First-principles data

[DFT-PBEsol] BePb2SSe2 [P-3m1]: atomic volume = 22.4 Å³ per atom
[MACE-MPA-0 (machine-learned potential)] MgHfPtZn [F-43m], -0.75% biaxial strain in the (001) plane: atomic volume = 17.2 Å³ per atom
[PBEsol+D3(BJ)] Cs₂F₄Sr [I4/mmm], (001) biaxial strain, ε = +1%: atomic volume = 22.3 Å³ per atom
[DFT (LDA)] Ga₃InP₃Sb [R3m], (0001) biaxial strain, ε = +1%: atomic volume = 23.3 Å³ per atom
[vdW-DF3-opt2] V3W2 [R-3m]: atomic volume = 14.1 Å³ per atom
[DFT (r2SCAN)] Ag₂CaCl₆Sn [R3]: atomic volume = 26.6 Å³ per atom
[SCAN+rVV10] Cs₂P₂Pt [Cmcm]: atomic volume = 31.3 Å³ per atom
[GFN1-xTB (tight binding)] C₄V₃Zr [Pm3̄m]: atomic volume = 9.6 Å³ per atom
[DFT (r2SCAN)] Pt₃Sr₂Zn [R3̄m]: atomic volume = 19.8 Å³ per atom
[PET-OMat-S (machine-learned potential)] CsLaHgBr6 [P312], at 1 GPa: atomic volume = 40.5 Å³ per atom
[hybrid DFT (HSE06)] B₂LuO₆Sc [R3̄], ε_[0001] = +1%, uniaxial: atomic volume = 10.7 Å³ per atom
[MS2] AuGaHf [F4̄3m]: atomic volume = 19.6 Å³ per atom
[r²SCAN+rVV10] GaMnRh₂ [Fm3̄m], ε_[001] = +1.5%, uniaxial: atomic volume = 13.6 Å³ per atom
[hybrid DFT (HSE06)] CaSbSn₂ [P4/mmm], (001) biaxial strain, ε = -1.5%: atomic volume = 26.7 Å³ per atom
[hybrid DFT (HSE06)] TaVCN [P-3m1]: atomic volume = 10.0 Å³ per atom
[MACE-MPA-0 (machine-learned potential)] HfIn₄Ta [P4/mmm], (001) biaxial strain, ε = +2%: atomic volume = 23.1 Å³ per atom